Simulation summary

| Crystal | Space group | Case | Method | Remark | Formation energy E_f [eV] |
|---|---|---|---|---|---|
| TiSn₂PtSe₈ | P2/m | neutral vacancy on the Se sublattice (V_Se) (next to 1 Sn and 2 Ti), 24-atom cell, from the pure elements | PET-MAD-S 1.6 (machine-learned potential) | doubtful: it includes the strain energy of another functional's geometry | 1.76 |